Calculated properties

| Compound | Space group | Case | Method | Theoretical min. direct gap [eV] |
|---|---|---|---|---|
| O₃SnZr | #221 | lattice fixed to that of PbZrO₃ | HSE06@PBE | 2.723 |